Compound; Space group; Theory; Result; experiment
face-centered cubic Co; -; DFT-r2SCAN; net magnetic moment 1.84 μB per atom; saturation moment per atom = 1.7 μB (fcc, approximate value)
SnZrSr2O6; P4/mmm; DFT-PBE; formation energy -2.74 eV per atom; -